crystal & symmetry & method & result \\
\hline
tetragonal Cd$_{3}$BeTe$_{4}$ & I$\bar{4}$2m & HSEsol & static dielectric constant 9.8 \\
cubic Gd$_{3}$Ni$_{6}$Si$_{2}$ & Im$\bar{3}$m & r2SCAN & formation energy -0.58 eV/atom \\